Calculated properties

amorphous SiO2 slab bearing 4.1 OH per square nanometer of surface, band of the C-C stretch of CH3 bonded to C (mixed with the N-C stretch of CH2 bonded to C and N; the lower in wavenumber of 2 such; one mode per cell) at the reacting site after the step (O)2Hf(NEtMe)2* + H2O → (O)2Hf(NEtMe)(OH)* + HNEtMe (earlier: Hf(NEtMe)4 binds at O-H and loses NEtMe as HNEtMe, then the grafted group loses NEtMe as HNEtMe to another O-H), 1.5 nm² supercell
functional: r²SCAN+rVV10
remark: such values missed their lab check in r2SCAN+rVV10; one small patch, and a learned potential made the glass; the product may have lower forms
wave number (harmonic): 898 cm^-1
harmonic wavenumber with deuterium substituted for hydrogen: 744 cm^-1